DFT results

Task: estimate the HSE03 result for SrAuIn2Ge in I4mm (+0.5% uniaxial strain along [110]).
Answer: computed band gap 0.00 eV

Q: What does r2SCAN+rVV10 give for intermetallic TaIrPtZn in I-4m2?
A: The density of states within about 0.4 eV of the Fermi level is 0.290 states/eV per atom.

Task: estimate the DFT-LDA result for Hf3STe5 in P3m1.
Answer: formation energy -0.96 eV/atom

Task: estimate the r2SCAN meta-GGA result for ordered MgS0.2Se0.8 in Immm.
Answer: volume 19.8 Å³/atom